DFT results

When MoW3Se8 (space group P-6m2) is calculated with HSE06 with spin-orbit coupling, the calculated Eg is 1.34 eV.